Calculated properties

Al3InN4 [P-43m], at 4.5 GPa by DFT (PBE) => lowest zone-center optical phonon frequency (negative if imaginary) 192.9 cm-1
TaNbP2 [Imm2] by DFT (LDA) (remark: doubtful) => G_Hill 110.3 GPa, Young's modulus (Voigt–Reuss–Hill average) 283.1 GPa, Poisson's ratio (Voigt–Reuss–Hill average) 0.283, longitudinal wave velocity of the polycrystalline aggregate 6.333 km/s, transverse wave speed cT in a polycrystalline solid 3.483 km/s, elastic-constant Debye temperature TD 465.2 K
Mo3AlC2 MAX phase by PET-OMat-S (machine-learned potential) => incompressibility 210 GPa
K2HfCl6 [Fm-3m] by DFT (PBEsol) => cell volume per atom 26.8 Å³/atom
Mo2Nb2S7Se [P3m1] by MACE-MPA-0 (machine-learned potential) (remark: doubtful: it includes the strain energy of another functional's geometry) => formation enthalpy -0.88 eV atom⁻¹
PrP [Fm-3m] by LAK => electronic density of states near the Fermi level (within about 0.2 eV) 2.984 states/eV per atom, average Fermi velocity 0.536 10⁵ m/s, spin polarisation of the electronic states near the Fermi level 98.58 %, largest atomic spin magnetic moment 1.905 Bohr magnetons
GaAlN2 [Pmn2_1], at 4 gigapascals by TPSS => cell volume per atom 10.8 Å³/atom
Al2BN3 [P6_3mc], at 4 gigapascals by DFT (r2SCAN) => hole eff. mass (directional harmonic avg.) 0.857 m₀
rock-salt TiN [Fm-3m], under uniaxial strain of +1% in the [111] direction by DFT (PBE) (remark: without LO-TO splitting) => maximum zone-center phonon frequency (no LO-TO splitting) 501 cm-1
Mg3CdZn2O6 [P3m1] by DFT (LDA) => CBM effective mass 0.24 m₀
HfZrO4 [P-4m2], +2.4% uniaxial strain along [001] by SevenNet-0 (machine-learned potential) => cell volume per atom 11.7 Å³/atom
Pt4Ni2Ge3 [Amm2], -0.5% uniaxial strain along [001] by PET-OMat-S (machine-learned potential) => cell volume per atom 14.9 Å³/atom
InGaPAs [Pmm2], +1% (100) biaxial strain by DFT (PBE) => strain energy Es 1.751 meV per atom, average in-plane stress (tensile positive) 1.159 GPa
TaZn3 [Pm-3m] by WC => electronic density of states near the Fermi level (within about 0.2 eV) 0.311 states/eV per atom, average Fermi velocity 5.994 10⁵ m/s
CoAg2Cu2 [R3m] by EAM (force field) (remark: without LO-TO splitting) => maximum zone-center phonon frequency (no LO-TO splitting) 249 cm-1
CrAlBr6, two-dimensional (2D) nanosheet, in the unit cell of CrFeBr6 by DFT (LDA) => largest atomic spin magnetic moment 3.180 Bohr magnetons